Ca4In3(10-10) (No. 148), 8.3 Å film / LDA / density of electronic states g(E) within roughly 0.2 eV on either side of the Fermi level: 0.705 states/eV per atom
Al7N2As5 (No. 8), Si incorporated on the As sublattice (site 3 of 3), 1 in 10 / HSE (remark: doubtful: it includes the strain energy of another functional's geometry) / ΔE_sub: 2.17 eV
TiSn3S6Se2 (No. 5), neutral S-on-Sn antisite defect (next to 4 S and 2 Se), 24-atom cell, from the pure elements / r2SCAN+rVV10 / defect formation enthalpy ΔHf: 2.38 eV
BeZnSi2P4 (No. 82), Ga incorporated on the Zn sublattice, 1 in 4 / r²SCAN / unit-cell parameter a: 5.245 Å / unit-cell parameter c: 10.31 Å / average nearest-neighbor distance at the 4-coordinate dopant site: 2.353 Å / relative change in volume per atom: -0.164 %